Calculated properties

Task: estimate the r2SCAN+rVV10 shifted to the HSE06 gap result for Sc$_{2}$BrCl$_{3}$ (C2/m).
Answer: calculated optical absorption onset relative to E$_{g}$ 0.10 eV, direct absorption onset at α = 10 μm⁻¹ 1.21 eV and ideal solar cell efficiency for a 0.5 μm thick absorber with direct absorption only 22.9 %

Task: estimate the r2SCAN shifted to the HSE06 gap result for the lithium yttrium hafnium selenide Li$_{3}$Y$_{3}$HfSe$_{8}$ (R$\bar{3}$m).
Answer: calculated optical absorption onset relative to E$_{g}$ 0.46 eV, direct absorption onset at α = 10 μm⁻¹ 3.29 eV, direct-transition absorption coefficient α(589 nm) 0.00 per μm and ideal solar cell efficiency for a 0.5 μm thick absorber with direct absorption only 10.4 %

Q: What does r2SCAN+rVV10 shifted to the HSE06 gap give for InPu2Cl6 (P-31m)?
A: The calculated optical absorption onset relative to E$_{g}$ is 0.00 eV, the direct absorption onset at α = 10 μm⁻¹ is 0.68 eV and the direct-transition absorption coefficient α(589 nm) is 0.90 per μm.

Q: What does r2SCAN shifted to the HSE06 gap give for Y$_{2}$CuP$_{2}$O (C2/m)?
A: The calculated optical absorption onset relative to E$_{g}$ is 0.10 eV, the direct absorption onset at α = 10 μm⁻¹ is 1.75 eV, the direct-transition absorption coefficient α(589 nm) is 21 per μm and the ideal solar cell efficiency for a 0.5 μm thick absorber with direct absorption only is 9.0 %.

Task: estimate the r2SCAN+rVV10 shifted to the HSE06 gap result for Ba$_{2}$Cd$_{2}$O$_{2}$TeSe (P3m1).
Answer: calculated optical absorption onset relative to E$_{g}$ 0.98 eV, direct absorption onset at α = 10 μm⁻¹ 3.11 eV, direct-transition absorption coefficient α(589 nm) 0.32 per μm and ideal solar cell efficiency for a 0.5 μm thick absorber with direct absorption only 10.9 %

Task: estimate the r2SCAN+rVV10 shifted to the HSE06 gap result for the thallium neodymium yttrium telluride Tl$_{3}$Nd$_{2}$YTe$_{6}$ (C2/m) (remark: 4f levels left out).
Answer: calculated optical absorption onset relative to E$_{g}$ 1.28 eV, direct absorption onset at α = 10 μm⁻¹ 2.77 eV, direct-transition absorption coefficient α(589 nm) 0.12 per μm and ideal solar cell efficiency for a 0.5 μm thick absorber with direct absorption only 6.1 %

Task: estimate the r2SCAN shifted to the HSE06 gap result for the calcium tin sulfide CaSn$_{2}$S$_{3}$ (P$\bar{3}$m1).
Answer: calculated optical absorption onset relative to E$_{g}$ 0.59 eV, direct absorption onset at α = 10 μm⁻¹ 2.23 eV, direct-transition absorption coefficient α(589 nm) 7.0 per μm and ideal solar cell efficiency for a 0.5 μm thick absorber with direct absorption only 19.3 %

Q: What does r2SCAN+rVV10 shifted to the HSE06 gap give for As$_{2}$Te$_{2}$Se (R$\bar{3}$m)?
A: The calculated optical absorption onset relative to E$_{g}$ is 0.21 eV, the direct absorption onset at α = 10 μm⁻¹ is 1.25 eV, the direct-transition absorption coefficient α(589 nm) is 79 per μm and the ideal solar cell efficiency for a 0.5 μm thick absorber with direct absorption only is 23.4 %.

Task: estimate the r2SCAN+rVV10 shifted to the HSE06 gap result for K$_{2}$PuBr$_{4}$Cl$_{2}$ (C2/m).
Answer: calculated optical absorption onset relative to E$_{g}$ 0.12 eV, direct absorption onset at α = 10 μm⁻¹ 3.62 eV, direct-transition absorption coefficient α(589 nm) 0.00 per μm and ideal solar cell efficiency for a 0.5 μm thick absorber with direct absorption only 11.5 %

Task: estimate the r2SCAN+rVV10 shifted to the HSE06 gap result for the tin selenide Sn$_{2}$Se$_{3}$ (Cc).
Answer: calculated optical absorption onset relative to E$_{g}$ 0.35 eV, direct absorption onset at α = 10 μm⁻¹ 1.82 eV, direct-transition absorption coefficient α(589 nm) 25 per μm and ideal solar cell efficiency for a 0.5 μm thick absorber with direct absorption only 22.4 %

Q: What does r2SCAN+rVV10 shifted to the HSE06 gap give for the nickel aluminum selenide Ni$_{2}$Al$_{2}$Se$_{5}$ (P$\bar{3}$m1)?
A: The calculated optical absorption onset relative to E$_{g}$ is 0.41 eV, the direct absorption onset at α = 10 μm⁻¹ is 2.49 eV, the direct-transition absorption coefficient α(589 nm) is 0.00 per μm and the ideal solar cell efficiency for a 0.5 μm thick absorber with direct absorption only is 14.8 %.

Task: estimate the r2SCAN+U shifted to the HSE06 gap result for α-Sr$_{2}$CrO$_{4}$.
Answer: calculated optical absorption onset relative to E$_{g}$ 0.31 eV, direct absorption onset at α = 10 μm⁻¹ 3.23 eV, direct-transition absorption coefficient α(589 nm) 0.00 per μm and ideal solar cell efficiency for a 0.5 μm thick absorber with direct absorption only 6.6 %

Q: What does r2SCAN shifted to the HSE06 gap give for the lanthanum copper sulfide LaCu$_{3}$S$_{3}$ (P$\bar{3}$1m)?
A: The calculated optical absorption onset relative to E$_{g}$ is 0.51 eV, the direct absorption onset at α = 10 μm⁻¹ is 2.64 eV, the direct-transition absorption coefficient α(589 nm) is 0.00 per μm and the ideal solar cell efficiency for a 0.5 μm thick absorber with direct absorption only is 9.5 %.

Task: estimate the r2SCAN+rVV10 shifted to the HSE06 gap result for the platinum titanium sulfide PtTiS$_{4}$ (P2/m).
Answer: calculated optical absorption onset relative to E$_{g}$ 0.15 eV, direct absorption onset at α = 10 μm⁻¹ 1.46 eV, direct-transition absorption coefficient α(589 nm) 26 per μm and ideal solar cell efficiency for a 0.5 μm thick absorber with direct absorption only 28.9 %

Task: estimate the r2SCAN shifted to the HSE06 gap result for the calcium yttrium iridium oxide CaY$_{2}$IrO$_{6}$ (P2$_{1}$/c).
Answer: calculated optical absorption onset relative to E$_{g}$ 0.10 eV, direct absorption onset at α = 10 μm⁻¹ 1.76 eV, direct-transition absorption coefficient α(589 nm) 6.4 per μm and ideal solar cell efficiency for a 0.5 μm thick absorber with direct absorption only 20.4 %

Q: What does r2SCAN shifted to the HSE06 gap give for the magnesium scandium vanadium sulfide Mg$_{2}$Sc$_{3}$VS$_{8}$ (R$\bar{3}$m)?
A: The calculated optical absorption onset relative to E$_{g}$ is 0.17 eV, the direct absorption onset at α = 10 μm⁻¹ is 3.46 eV, the direct-transition absorption coefficient α(589 nm) is 0.00 per μm and the ideal solar cell efficiency for a 0.5 μm thick absorber with direct absorption only is 15.0 %.